Simulation summary

According to rVV10, a 2D sheet of monoclinic Ge4SSe2Te (space group Pm) (3-layer-thick film) (remark: doubtful) has an electron affinity of 3.72 eV.
At the AM05 level, the (001) surface of ZnTa2O6 (space group P42/mnm) (4.6 Å film) shows an electron affinity of 7.16 eV.
According to DFT-HSE06, the (010) surface of monoclinic RbCl2F (space group Cm) (11.5 Å thick layer) has an electron affinity of 2.81 eV.
At the DFT-HSE06 level, a (010)-oriented film of CdNiF4 (cadmium nickel fluoride) (~10 Å thick ({110} of the parent tetragonal lattice), outermost F replaced by Cl) shows an electron affinity of 4.58 eV.
According to HISS, the (11-20) surface of K6AsBi (space group P-6m2) (5.9 Å film) has an electron affinity of 1.65 eV.
At the DFT-HSE06 level, the (11-20) surface of rhombohedral KZn4P3 (potassium zinc phosphide) (space group R-3m) (10.0 Å thick layer) shows an electron affinity of 3.13 eV.
According to vdW-DF2, the (11-20) surface of rhombohedral Be2Zn3Se5 (beryllium zinc selenide) (space group R3m) (5.8 Å thick layer) has an electron affinity of 4.03 eV.
According to r²SCAN+SOC, the (100) surface of tetragonal TiGeO4 (space group I-4m2) (7.4 Å thick layer) has an electron affinity of 4.09 eV.
According to DFT-PBEsol, the (11-20) surface of KLi2AcBi2 (space group P-3m1) (4.9 Å film) has an electron affinity of 2.60 eV.
According to DFT-HSE06, the (010) surface of monoclinic LiVTiSe4 (lithium vanadium titanium selenide) (space group Cm) (3.5 Å thick layer) has an electron affinity of 4.60 eV.
At the WC level, the (001) surface of alpha-cristobalite BeF2 (9.9 Å thick layer) shows an electron affinity of 1.92 eV.
At the TM level, the (11-20) surface of trigonal Cs2PtF6 (cesium platinum fluoride) (space group P-3m1) (9.3 Å thick layer) shows an electron affinity of 3.54 eV.